Simulation summary

Compound, Case, Theory, Remark, Activation energy relative to the separately adsorbed reactants [eV]
surface reaction CH₂C(C)C(C)CHO(ads) + O(ads) → CH₂C(C)C(C)CO(ads) + OH(ads) on Ru(0001), -, r2SCAN+rVV10//rev-vdW-DF2, the same calculation in rev-vdW-DF2 missed its lab check, 1.94
elementary step acac* + N₂H₄* -> Hacac* + NH₂NH* on the Mo(110) surface, "Hacac: acetylacetone (enol), acac: acetylacetonate", r2SCAN+rVV10//rev-vdW-DF2, the same calculation in rev-vdW-DF2 missed its lab check; a lower minimum lies just before the saddle, 0.81